Within r2SCAN+rVV10, Zn2GeSiAs4 (C2) is found to have an effective mass of electrons of 0.15 m_0.
Within DFT-r2SCAN, Mg2Ga2O5 (P21) is found to have an effective mass of electrons of 0.37 m_0.
Within DFT-r2SCAN, α-ruthenium tetraphosphide (P2_1/c) is found to have an effective mass of electrons of 0.76 m_0.
MgPH (Ama2) was studied in DFT-r2SCAN, where its effective mass of electrons equals 0.51 m_0.
IrPS (P2_13) was studied in DFT-r2SCAN, where its effective mass of electrons equals 0.57 m_0.
NbO2I (Ama2) was studied in DFT-r2SCAN, where its effective mass of electrons equals 0.71 m_0.
Within DFT-r2SCAN, GaBO2Te (C2) is found to have an effective mass of electrons of 0.36 m_0.
Within r2SCAN+rVV10, In3I2Cl (C2/m) is found to have an effective mass of electrons of 0.27 m_0.
Cu2ZrBr6 (R-3) was studied in r2SCAN+D4, where its effective mass of electrons equals 2.02 m_0.
NaCdP (P6_3/mmc) was studied in r2SCAN+rVV10, where its effective mass of electrons equals 0.09 m_0.
LiCrSnSe4 (P2/m) was studied in r2SCAN+rVV10, where its effective mass of electrons equals 0.59 m_0.
Within r2SCAN+rVV10, HfSn2S6 (P-31m) is found to have an effective mass of electrons of 0.50 m_0.
Within DFT-r2SCAN, calcium hydride iodide (CaHI) (P4/nmm) is found to have an effective mass of electrons of 0.53 m_0.
Within r2SCAN+rVV10, MgHfCr4Ga2 (P4/mmm) is found to have an effective mass of electrons of 1.16 m_0.
Within r2SCAN+rVV10, SrSn3Se4 (R3m) is found to have an effective mass of electrons of 0.32 m_0.
Within DFT-r2SCAN, NaAgO (I4/mmm) is found to have an effective mass of electrons of 0.61 m_0.
Within r2SCAN+rVV10, bismuth sulfoiodide (BiSI) (P4/nmm) is found to have an effective mass of electrons of 0.19 m_0.
BaPb3S4 (Pm-3m) was studied in r2SCAN+rVV10, where its effective mass of electrons equals 0.20 m_0.
LiHf2N3 (Cmcm) was studied in DFT-r2SCAN, where its effective mass of electrons equals 0.30 m_0.
Within DFT-r2SCAN, Sb2(AsO4)(PO4) (P2_1/m) is found to have an effective mass of electrons of 1.22 m_0.
Within DFT-r2SCAN, SnGe2O5 (P-1) is found to have an effective mass of electrons of 0.87 m_0.
Within DFT-r2SCAN, chalcopyrite zinc tin arsenide is found to have an effective mass of electrons of 0.03 m_0.
Within DFT-r2SCAN, paraelectric strontium bismuth tantalate (I4/mmm) is found to have an effective mass of electrons of 0.50 m_0.
LiMgAlSe3 (Cm) was studied in DFT-r2SCAN, where its effective mass of electrons equals 0.29 m_0.
Within DFT-r2SCAN, LiSrSb (Pnma) is found to have an effective mass of electrons of 0.45 m_0.
Within DFT-r2SCAN, CaGa2Se2Br2 (P3m1) is found to have an effective mass of electrons of 0.23 m_0.
SrSn2Se3 (P-3m1) was studied in r2SCAN+rVV10, where its effective mass of electrons equals 0.23 m_0.
KFeSeS (C2) was studied in DFT-r2SCAN, where its effective mass of electrons equals 5.04 m_0.
Within DFT-r2SCAN, NaCa3Ag2Sb3 (Amm2) is found to have an effective mass of electrons of 0.24 m_0.
NaBa2AgH6 (P4/mmm) was studied in r2SCAN, without spin-orbit coupling, where its effective mass of electrons equals 0.53 m_0.
AlTeI (P21/c) was studied in DFT-r2SCAN, where its effective mass of electrons equals 0.93 m_0.
Within r2SCAN+rVV10, TiGeO3 (R-3) is found to have an effective mass of electrons of 2.02 m_0.